Simulation summary

formula & symmetry & system & theory & remark & result \\
\hline
(111) In2NNi6 surface & Fm-3m & t_film = 8.7 Å & r²SCAN+rVV10 & - & WF 4.89 eV \\
CdHgS4Zn2 & Cm & - & PET-OMAD-S (machine-learned potential) & - & average volume per atom 22.0 Å³ per atom \\
PtSi2Ti2 & P4/mbm & neutral missing titanium atom, 30-atom host supercell, chemical potentials taken from the elemental phases & r2SCAN meta-GGA & - & defect formation enthalpy ΔH_f 2.32 eV \\
MgCd4Se5 & I-4 & (100) surface, 14.4 Å film & r²SCAN+D3(BJ) & doubtful: it includes the strain energy of another functional's geometry & surface energy per unit area 0.80 J m-2 \\
Pb7S3Se3Te & P1 & neutral tellurium self-interstitial, 28-atom host supercell & HSE06 hybrid DFT & - & theoretical width of the largest electronic gap close to E_F 0.697 eV; theoretical highest occupied to lowest unoccupied eigenvalue gap 0.697 eV \\
WMoSe2Te2 & P-3m1 & V substituting for W, 1 in 6 & DFT-LDA & doubtful & net spin magnetic moment per cell 0.015 μB; highest spin moment of any atom 0.008 μB \\
Rb2RhCo2S4 & Fmmm & (110) surface, 9.8 Å film & DFT-LDA & - & highest spin moment of any atom 1.865 μB \\
(111) In2Rh surface & Fm-3m & t_film = 14.5 Å & DFT-LDA & - & WF 4.34 eV \\
C4MoSi2Ta & P3m1 & antimony-on-tantalum substitution, 1 of 4 replaced & DFT-LDA & - & average DOS within approximately ±0.4 eV of the Fermi level 0.352 states/eV per atom \\
LaGa6 & P4/nbm & (101) surface, 7.1 Å film & HSE06 hybrid DFT & - & theoretical band gap E_g 0.00 eV \\
Sc5IrNi4 & P4/mmm & (110) surface, 6.6 Å film & PET-OMat-S (machine-learned potential) & - & surface energy per unit area 1.33 J m-2 \\
Mo2S3Se3W & P3m1 & neutral missing molybdenum atom (next to 3 S and 3 Se), 36-atom host supercell & r²SCAN+D3(BJ) & doubtful: the moment doesn't fit the electron count, so bands are partly filled on this k-mesh & net spin magnetic moment per cell 1.875 μB; highest spin moment of any atom 0.248 μB \\
Au4BiPd4 & I4/mmm & - & PET-OMAD-S (machine-learned potential) & without LO-TO splitting & highest-frequency Γ mode without LO–TO splitting 154 cm-1 \\
(10-11) Co6Nb2Ta5 surface & R-3m & t_film = 4.2 Å & HSE06 hybrid DFT & - & average DOS within approximately ±0.2 eV of the Fermi level 0.590 states/eV per atom; spin polarisation near the Fermi level -14.42 %; highest spin moment of any atom 1.804 μB \\
Al9CaY2 & R-3m & - & HSE06 hybrid DFT & - & average DOS within approximately ±0.4 eV of the Fermi level 0.368 states/eV per atom \\
Al2Pd & Fm-3m & scandium-on-aluminum substitution, 1 of 16 replaced & HSE06 hybrid DFT & - & average DOS within approximately ±0.4 eV of the Fermi level 0.347 states/eV per atom \\